{"compound": "monoclinic zirconia", "system": "N–La defect pair (N_O–La_Zr), charge +3, spin 1/2, on the O site with 3 Zr at a mean 2.09 Å, about C1 symmetry, nucleus: Zr with 7 O at 2.04 to 2.31 Å, 3.08 Å from the atom with the most spin", "method": "hybrid DFT (HSE06)", "quadrupole coupling eQVzz/h of ⁹¹Zr [MHz]": -35.9, "field-gradient asymmetry η": 0.39, "net spin on the atom (in its Voronoi cell) [electrons]": 0.010, "net s spin on the atom (in its PAW sphere) [electrons]": 0.003, "net p spin on the atom (in its PAW sphere) [electrons]": 0.001, "net d spin on the atom (in its PAW sphere) [electrons]": 0.005}
{"compound": "HZO (HfZrO4)", "space_group": "Pc", "system": "vacancy–Al defect pair (Va_O–Al_Zr), polar orthorhombic phase, Hf and Zr in alternate (001) planes, charge 0, spin 1/2, on the O site with 2 Hf and 2 Zr at a mean 2.19 Å, about C1 symmetry, nucleus: Zr with 6 O at 2.04 to 2.24 Å, with the most spin", "method": "PBEsol on HSE06 geometries", "remark": "not checked against measurements", "quadrupole coupling eQVzz/h of ⁹¹Zr [MHz]": -45.6}